{"compound": "HfSnS3Te", "space_group": "P3m1", "method": "r2SCAN+D3(BJ)", "lattice parameter along the a axis [angstrom]": 3.737, "c-axis lattice parameter [angstrom]": 12.42}
{"compound": "hexagonal MgB2", "system": "Nb substitutional on Mg (Nb_Mg), 25% Nb doping", "method": "r²SCAN", "lattice parameter along the a axis [angstrom]": 3.066, "c-axis lattice parameter [angstrom]": 3.460, "mean dopant–neighbour distance over the 12 closest atoms [angstrom]": 2.468, "relative change in volume per atom [%]": -1.633}
{"compound": "WIr8", "space_group": "I4/mmm", "system": "Cu substitutional on Ir (Cu_Ir) (next to 11 Ir and 1 W), 1/24 substitution", "method": "r²SCAN", "lattice parameter along the a axis [angstrom]": 8.177, "c-axis lattice parameter [angstrom]": 3.848, "mean dopant–neighbour distance over the 12 closest atoms [angstrom]": 2.746, "relative change in volume per atom [%]": -0.378}
{"compound": "V3MoMn4", "space_group": "Pmmm", "method": "r²SCAN", "lattice parameter along the a axis [angstrom]": 2.890, "b lattice parameter [angstrom]": 4.088, "c-axis lattice parameter [angstrom]": 8.164, "mass density [g/cm3]": 8.066, "average nearest-neighbour interatomic distance [angstrom]": 2.474, "mean interatomic distance between molybdenum and its 8 nearest neighbouring atoms [angstrom]": 2.519}
{"compound": "Ti3NbAl2N2", "space_group": "P3m1", "method": "r²SCAN", "lattice parameter along the a axis [angstrom]": 2.988, "c-axis lattice parameter [angstrom]": 13.77}
{"compound": "Ta6CoSn2", "space_group": "P31m", "method": "r²SCAN", "lattice parameter along the a axis [angstrom]": 7.355, "c-axis lattice parameter [angstrom]": 3.450}
{"compound": "γ-InSe", "system": "Y substitutional on In (Y_In) (site 1 of 2), 1/14 substitution", "method": "rVV10", "lattice parameter along the a axis [angstrom]": 4.155, "c-axis lattice parameter [angstrom]": 24.91, "mean dopant–neighbour distance over the 4 closest atoms [angstrom]": 2.850, "relative change in volume per atom [%]": 0.822}
{"compound": "TaNb9C5", "space_group": "P3m1", "method": "r²SCAN", "lattice parameter along the a axis [angstrom]": 3.130, "c-axis lattice parameter [angstrom]": 24.90}
{"compound": "CaGaAl2", "system": "thin film exposing the (001) face, with a thickness of about 11 Å, orientation given in the ordered crystal's own axes", "method": "GGA-PBEsol", "lattice parameter along the a axis [angstrom]": 4.106, "b lattice parameter [angstrom]": 7.362, "average nearest-neighbour interatomic distance [angstrom]": 2.668, "separation of the outermost nuclei along the surface normal [angstrom]": 9.483}
{"compound": "HfTiSSe3", "space_group": "C2/m", "method": "r2SCAN+D3(BJ)", "lattice parameter along the a axis [angstrom]": 24.99, "b lattice parameter [angstrom]": 3.620, "c-axis lattice parameter [angstrom]": 6.262, "mass density [g/cm3]": 5.992, "average nearest-neighbour interatomic distance [angstrom]": 2.520, "lattice angle β of the conventional cell [degrees]": 104.2}
{"compound": "rutile WO2", "method": "r²SCAN", "lattice parameter along the a axis [angstrom]": 4.980, "c-axis lattice parameter [angstrom]": 2.684, "mass density [g/cm3]": 10.77, "average nearest-neighbour interatomic distance [angstrom]": 1.969, "mean interatomic distance between tungsten and its 6 nearest neighbouring atoms [angstrom]": 2.025, "measured": "WO2 (δ, P21/c): density 10.82 g/cm³ (theoretical (X-ray) density)"}
{"compound": "ordered PbS0.875Se0.125", "space_group": "Cmmm", "system": "Sn substitutional on Pb (Sn_Pb) (site 4 of 4), 12.5% Sn doping", "method": "HSE", "lattice parameter along the a axis [angstrom]": 8.455, "b lattice parameter [angstrom]": 23.91, "c-axis lattice parameter [angstrom]": 4.226, "mean dopant–neighbour distance over the 6 closest atoms [angstrom]": 2.949, "relative change in volume per atom [%]": -0.859}
{"compound": "Cd6S5Se", "space_group": "Cm", "method": "r²SCAN", "lattice parameter along the a axis [angstrom]": 7.257, "b lattice parameter [angstrom]": 4.193, "c-axis lattice parameter [angstrom]": 20.66, "mass density [g/cm3]": 4.861, "average nearest-neighbour interatomic distance [angstrom]": 2.556, "mean interatomic distance between cadmium and its 4 nearest neighbouring atoms [angstrom]": 2.567}
{"compound": "CoPtNi3Al3", "space_group": "P4mm", "method": "r²SCAN", "lattice parameter along the a axis [angstrom]": 2.832, "c-axis lattice parameter [angstrom]": 11.83, "mass density [g/cm3]": 8.942, "average nearest-neighbour interatomic distance [angstrom]": 2.450, "minimum distance between any two atoms [angstrom]": 2.405}
{"compound": "Ca3TaN3", "space_group": "Cmcm", "method": "r²SCAN", "lattice parameter along the a axis [angstrom]": 8.744, "b lattice parameter [angstrom]": 10.64, "c-axis lattice parameter [angstrom]": 5.137}
{"compound": "Ge2N2O", "space_group": "Cmc21", "system": "Br substitutional on N (Br_N), 1/16 substitution", "method": "r²SCAN", "lattice parameter along the a axis [angstrom]": 9.630, "b lattice parameter [angstrom]": 5.778, "c-axis lattice parameter [angstrom]": 5.175, "mean dopant–neighbour distance over the 3 closest atoms [angstrom]": 2.589, "relative change in volume per atom [%]": 4.083}